Computed values

## amorphous HfO2 with 6.7 OH per nm², (cyclopentadienyl)tris(dimethylamido)zirconium adsorbed on a full inhibitor layer of aniline (bound by aniline + OH* → C6H6N* + H2O; 4.2 per nm²), 1.19 nm² cell, gas at 10 Pa
transition-state theory on r2SCAN+rVV10 results
remark: not checked against measurements; one patch of a glass that a learned potential made; with estimated vibrations
log10 of the equilibrium fractional coverage of the molecular (non-dissociated) precursor state at 250 °C, ignoring its reactions: -8.8